Computed values

DFT-LDA run on Zr2GeSiO8 in P-4m2, tetragonal, +1.5% biaxial strain in the (100) plane finished: calculated smallest valence-to-conduction band gap at the same k-point = 4.886 eV
DFT-LDA run on FeTeS in P21/c, monoclinic, +2% uniaxial strain along [010] (remark: doubtful) finished: N(E) within ~0.4 eV of E_F = 0.588 states/eV per atom
hybrid DFT (HSE06) run on SrPbTi2O6 in P4/mmm, tetragonal, -2% biaxial strain in the (001) plane finished: calculated band-gap energy = 3.07 eV [measured: Pb0.5Sr0.5TiO3 (alloy): optical gap 3.55 eV (film)]
DFT (PBE) run on Hf2CN in Fd-3m, cubic (remark: doubtful: it includes the strain energy of another functional's geometry) finished: formation energy per atom = -1.42 eV/atom
DFT (PBEsol) run on TaWC in P3m1, trigonal (remark: without LO-TO splitting) finished: top zone-centre optical mode = 682 cm^-1
DFT (PBE) run on LiLaBi2 in P4/nmm, tetragonal, +1.5% uniaxial strain along [110] (remark: doubtful) finished: N(E) within ~0.2 eV of E_F = 0.331 states/eV per atom
DFT (PBE) run on WO3 in Pm-3m finished: Poisson's ratio (Hill) = 0.269, longitudinal wave velocity of the polycrystalline aggregate = 7.652 km/s, aggregate shear-wave velocity V_S = 4.299 km/s, Debye temperature from elastic wave velocities = 590.9 K [measured: WO3 (phase not stated): Debye temperature 380 K (1 to 55 K, calorimetric, heat capacity)]
DFT (PBE) run on Ga4AsN3 in P-43m, cubic finished: cell length a = 4.860 Å, ρ_calc = 5.725 g/cc, avg. NN distance r_NN = 2.079 Å
DFT (r2SCAN) run on Mg2AgCd in Fm-3m, cubic, at 8 GPa (remark: without LO-TO splitting) finished: top zone-centre optical mode = 268 cm^-1
DFT-LDA run on Sr3Co2Se5Cl2 in I4/mmm, tetragonal finished: N(E) within ~0.4 eV of E_F = 0.590 states/eV per atom
DFT (PBEsol) run on Bh CoPt in P-6m2, at 8 GPa finished: change in cell volume = -2.889 %
DFT (PBEsol) run on Ta3VS10 in Pm, monoclinic (remark: without LO-TO splitting) finished: top zone-centre optical mode = 607 cm^-1